Calculated properties

When Sn$_{3}$CuAg$_{2}$ (R-3c, #167) is calculated with r²SCAN+SOC, the formation energy is 0.10 eV per atom. We ran r²SCAN+rVV10 on Co6Pd (I4/mmm) (remark: doubtful: it includes the strain energy of another functional's geometry) and found that its formation energy is 0.01 eV per atom. We ran PET-OMat-S (machine-learned potential) on MgZrN$_{2}$ (Pnma, #62) and found that its formation energy is -1.42 eV per atom. When Zr8CN2 (C2/m) is calculated with MS-B86bl (remark: doubtful: it includes the strain energy of another functional's geometry), the formation energy is -0.78 eV per atom. When LaYNb$_{2}$O$_{8}$ (I-4, #82) is calculated with SevenNet-l3i5 (machine-learned potential), the formation energy is -3.09 eV per atom. When Y$_{4}$SnTe$_{4}$ (C2/m, #12) is calculated with PET-OMat-S (machine-learned potential), the formation energy is -1.30 eV per atom. We ran r2SCAN on SrAuP (I-4m2, #119) and found that its formation energy is -0.96 eV per atom. We ran HSE06 on Nb6CuAsP (P-6) and found that its formation energy is -0.46 eV per atom. When TiTe (titanium monotelluride) (P4/nmm, #129) is calculated with MACE-MPA-0 (machine-learned potential) (remark: doubtful: it includes the strain energy of another functional's geometry), the formation energy is -0.67 eV per atom. When a sheet of InGaSSe (Cm) (1 layer) is calculated with rev-vdW-DF2, the formation energy is -0.44 eV per atom. We ran PBEsol on SrZnGa$_{2}$Sn (Imm2, #44) and found that its formation energy is -0.39 eV per atom. We ran PET-MAD-S 1.6 (machine-learned potential) on La$_{2}$IrPd (P2$_{1}$/m, #11) and found that its formation energy is -0.84 eV per atom.